First-principles data

Within PET-OMat-S (machine-learned potential), CoPt$_2$Fe [R$\bar{3}$m, no. 166] is found to have an enthalpy of formation of -0.09 eV atom⁻¹.
A free-standing 2D crystal of WSeTe was studied in PW91, where its enthalpy of formation equals -0.30 eV atom⁻¹.
Within vdW-DF-cx, HgCd$_2$S$_2$Se [P3m1, no. 156] is found to have an enthalpy of formation of -0.53 eV atom⁻¹.
Cs$_2$Pb$_2$Cl$_3$Br$_3$ [P$\bar{4}$m2, no. 115] was studied in PET-OMAD-S (machine-learned potential), where its enthalpy of formation equals -1.46 eV atom⁻¹.
Within r2SCAN+rVV10, Hf$_2$VCN$_2$ [P3m1, no. 156] (remark: doubtful: it includes the strain energy of another functional's geometry) is found to have an enthalpy of formation of -1.54 eV atom⁻¹.
Within PBE, In$_3$GaBi$_4$ [P$\bar{4}$3m, no. 215] is found to have an enthalpy of formation of 0.01 eV atom⁻¹.
TaCrMo$_2$P$_4$ [Pmm2, no. 25] was studied in LDA (remark: doubtful: it includes the strain energy of another functional's geometry), where its enthalpy of formation equals -0.76 eV atom⁻¹.
Within r2SCAN+D4, LaCuO3 [R-3c] (remark: doubtful: it includes the strain energy of another functional's geometry) is found to have an enthalpy of formation of -2.35 eV atom⁻¹.